{"formula": "PdTiMoSe6", "case": "sheet, +2.4% biaxial strain in its plane", "xc": "PBE", "mean distance to the nearest neighbour [Å]": 2.537, "height between the outermost atoms [Å]": 3.807, "shortest distance from Pd to its first shell of neighbours [Å]": 2.474, "longest distance from Pd to its first shell of neighbours [Å]": 2.498}